[DFT-r2SCAN] cubanite (CuFe2S3) [No. 62]: mean Cu on-site force constant = 74 N/m, mean Fe on-site force constant = 161 N/m, mean S on-site force constant = 154 N/m